Calculated properties

## near-interfacial O_i defect in a SiO2/Si3N4 stack, d = 5.8 Å into a-SiO2 (interface 1), coordination 1 O + 1 Si for charge 0 and 2 Si for charge -2
HSE06 results
remark: one site in one model; the defect moves or rebonds away from this site; its depth differs with its charge; this method missed its lab check
U_eff (q = -1): -1.67 eV

## nitrogen substituting for oxygen near the interface of amorphous SiO2 on amorphous InGaZnO4, at a depth of 0.8 Å in amorphous InGaZnO4 from interface 1, with 1 Ga, 1 In and 1 Si nearest neighbors
TASK results
remark: one site in one model; a metastable level in HSE06; the glass itself may hold the carrier; includes a wider rearrangement of the stack; the same calculation in HSE06 missed its lab check
ε(+1/0) − E_VBM, a-InGaZnO4: 0.54 eV

## CH3* on C-precovered Al-terminated γ-TiAl(110) (11.0 C per nm²), lateral cell area: 1.37 nm²
rev-vdW-DF2 results
remark: the surface itself rearranges; the layer rearranges into a lower form than its reference; the layer has a lower arrangement that the search missed; may include a further rebuilding of the surface
highest harmonic vibrational frequency of the adsorbate: 2997 cm-1

## surface reaction MoO2Br2_ads → MoOBr2_ads + O_ads on Mo(321) with 5.4 × 10¹⁴ cm⁻² of preadsorbed Si, lateral cell area: 1.11 nm²
harmonic transition-state theory on rev-vdW-DF2 results
remark: this method missed its lab check on clean surfaces' barriers; it may split as it lands; may be too fast, as any rise to the separated fragments isn't counted
200 °C forward rate constant, log10(k/s⁻¹): 9.1
300 °C forward rate constant, log10(k/s⁻¹): 9.7
400 °C forward rate constant, log10(k/s⁻¹): 10.2

## monoclinic ZrO2, Ta(Zr)–Va(O) pair, charge 0, spin 1/2, on the O site with 4 Zr at a mean 2.21 Å, about C1 symmetry, nucleus: Zr with 6 O at 2.08 to 2.22 Å, 3.34 Å from the atom with the most spin
HSE06 results
remark: hardly checked against measurements for such a metal; the isotropic part is numerically unsure by about 3 MHz; the isotropic part lacks core polarization
⁹¹Zr hyperfine interaction tensor eigenvalue closest to zero: 9.75 MHz
intermediate-magnitude principal value of the ⁹¹Zr hyperfine tensor: 15.5 MHz
largest-magnitude principal value of the ⁹¹Zr hyperfine tensor: 19.3 MHz

## amorphous oxide of Ga and Zn in the atomic ratio 1:2, Zn atom (neighbours O at 1.99, 2.00 and 2.02 Å; H at 1.61 Å; nearest metal Zn at 2.70 Å; 1.61 Å from the defect) at interstitial H (charge -1; as H on metal; nearest metals Zn at 1.6 Å, Zn at 1.7 Å, Zn at 2.9 Å, Zn at 3.1 Å and Ga at 3.2 Å)
r2SCAN ΔSCF results
remark: not checked against measurements; a learned potential made the glass; usually not the lowest form at this charge; without the cell's charged background, about 0.2 eV higher per unit of positive charge
ΔE_B(Zn 2p) with respect to the pristine-film Zn average: 0.07 eV

## a 4-atom Sn cluster on Si(111), with one CH3 on each top Si atom, unreacted with the surface
rev-vdW-DF2 results
remark: the same calculation in r2SCAN+rVV10 missed its lab check
ΔE(upright or heaped − flat-lying): 0.19 eV

## aqueous conversion of [NiI2(H2O)4] (octahedral, triplet) to [NiI2(H2O)3] (square pyramidal, triplet), any H2O consumed or released counted as liquid water
ωB97M-V/SMD//B3LYP-D4 with no outer waters results
remark: not checked against measurements
standard ΔG at 25 °C: 21.6 kJ mol⁻¹